DFT results

| compound | space group | method | result |
|---|---|---|---|
| SbF5 | C2/c | r²SCAN+rVV10 shifted to the HSE06 gap | refractive index at 589 nm at 45° to the c axis 1.47; refractive index at 589 nm for light polarized along b 1.49; index of refraction at 29° to the a-axis for a wavelength of 589 nm 1.50 |
| FrRbTl2Cl8 | I-4 | r²SCAN+rVV10 shifted to the HSE06 gap | refractive index perpendicular to the c axis at 589 nm 1.80; index of refraction for c-polarized light (589 nm) 1.78 |
| LaAgSe2 | P2_1/c | r²SCAN+rVV10 shifted to the HSE06 gap | n_a(589 nm) 3.14; refractive index at 589 nm for light polarized along b 3.31; n(589 nm, E ⊥ ab) 3.32 |
| Rb3VTe2Se2 | Fmm2 | r²SCAN+rVV10 shifted to the HSE06 gap | n_a(589 nm) 2.84; refractive index at 589 nm for light polarized along b 3.02; index of refraction for c-polarized light (589 nm) 3.15 |
| K2SrV4O12 | P4/nbm | r²SCAN shifted to the HSE06 gap | refractive index perpendicular to the c axis at 589 nm 1.88; index of refraction for c-polarized light (589 nm) 1.95 |
| Rb2WSCl5 | I4mm | r²SCAN+U+rVV10 shifted to the HSE06 gap | refractive index perpendicular to the c axis at 589 nm 2.03; index of refraction for c-polarized light (589 nm) 2.54 |
| C5H5O3N | P-1 | r²SCAN+rVV10 shifted to the HSE06 gap | index of refraction at 50° to the a-axis for a wavelength of 589 nm 1.48; index of refraction at 31° to the b-axis for a wavelength of 589 nm 1.81; refractive index at 589 nm at 53° to the c axis 1.90 |
| Cs2CrCl4F2 | C2/m | r²SCAN+U+rVV10 shifted to the HSE06 gap | index of refraction at 40° to the a-axis for a wavelength of 589 nm 1.84; refractive index at 589 nm at 29° to the c axis 2.04; refractive index at 589 nm for light polarized along b 2.11 |
| CeS2Cl2 | C2/m | r²SCAN+rVV10 shifted to the HSE06 gap | refractive index at 589 nm for light polarized along b 2.70; refractive index at 589 nm at 11° to the c axis 2.35; index of refraction at 34° to the a-axis for a wavelength of 589 nm 2.45 |
| Rb2SnCl4F2 | C2/m | r²SCAN+rVV10 shifted to the HSE06 gap | refractive index at 589 nm at 50° to the c axis 1.62; index of refraction at 38° to the a-axis for a wavelength of 589 nm 1.71; refractive index at 589 nm for light polarized along b 1.72 |
| LiNb6Cl19 | Pmma | r²SCAN+rVV10 shifted to the HSE06 gap | n_a(589 nm) 2.12; refractive index at 589 nm for light polarized along b 2.15; index of refraction for c-polarized light (589 nm) 2.29 |
| (O2)BiF6 | P-1 | r²SCAN+rVV10 shifted to the HSE06 gap | index of refraction at 33° to the b-axis for a wavelength of 589 nm 1.60; index of refraction at 38° to the a-axis for a wavelength of 589 nm 1.81; refractive index at 589 nm at 44° to the c axis 2.04 |
| Cu6Zn3As4S12 | P1 | r²SCAN shifted to the HSE06 gap | index of refraction at 57° to the a-axis for a wavelength of 589 nm 3.23; refractive index at 589 nm at 27° to the c axis 3.39; index of refraction at 22° to the b-axis for a wavelength of 589 nm 3.45 |
| Ba3GaAs3 | Pnma | r²SCAN+rVV10 shifted to the HSE06 gap | n_a(589 nm) 3.60; refractive index at 589 nm for light polarized along b 3.57; index of refraction for c-polarized light (589 nm) 3.95 |
| KCrSn2Br8 | P-1 | r²SCAN+U+rVV10 shifted to the HSE06 gap | index of refraction at 39° to the b-axis for a wavelength of 589 nm 2.20; refractive index at 589 nm at 18° to the c axis 2.25; index of refraction at 51° to the b-axis for a wavelength of 589 nm 2.32 |
| CaCo2Mn4O12 | C2 | r²SCAN+U+rVV10 shifted to the HSE06 gap | n(589 nm, E ⊥ ab) 2.14; refractive index at 589 nm for light polarized along b 2.55; n_a(589 nm) 2.57 |
| C12H12Cl4CuN2 | P-1 | r²SCAN+rVV10 shifted to the HSE06 gap | index of refraction at 32° to the a-axis for a wavelength of 589 nm 1.65; refractive index at 589 nm at 24° to the c axis 2.04; index of refraction at 28° to the b-axis for a wavelength of 589 nm 2.39 |
| C13H10CuN2O6 | P-1 | r²SCAN+rVV10 shifted to the HSE06 gap | index of refraction at 45° to the a-axis for a wavelength of 589 nm 1.55; refractive index at 589 nm at 36° to the c axis 1.97; index of refraction at 48° to the b-axis for a wavelength of 589 nm 2.05 |
| LaBiCu2O2Se2 | P4mm | r²SCAN shifted to the HSE06 gap+SOC | refractive index perpendicular to the c axis at 589 nm 3.55; index of refraction for c-polarized light (589 nm) 3.28 |
| PbFeGe3O7(OH)2·H2O | P2_1/m | r²SCAN+U shifted to the HSE06 gap | index of refraction at 26° to the a-axis for a wavelength of 589 nm 1.90; refractive index at 589 nm for light polarized along b 1.93; refractive index at 589 nm at 48° to the c axis 1.93 |
| Ba2CaUO6 | C2/m | r²SCAN shifted to the HSE06 gap+SOC | refractive index at 589 nm for light polarized along b 1.97; n(589 nm) nearly ⊥ bc 1.98; refractive index at 589 nm at 8° to the c axis 1.99 |
| Cd(H2PO2)2 | C2/c | r²SCAN+rVV10 shifted to the HSE06 gap | refractive index at 589 nm at 27° to the c axis 1.64; index of refraction at 40° to the a-axis for a wavelength of 589 nm 1.68; refractive index at 589 nm for light polarized along b 1.69 |
| NdAuO3 | Pbcm | r²SCAN shifted to the HSE06 gap | n_a(589 nm) 2.16; refractive index at 589 nm for light polarized along b 2.29; index of refraction for c-polarized light (589 nm) 2.50 |
| La2MgSnO6 | R-3 | r²SCAN shifted to the HSE06 gap | refractive index perpendicular to the c axis at 589 nm 2.06; index of refraction for c-polarized light (589 nm) 1.99 |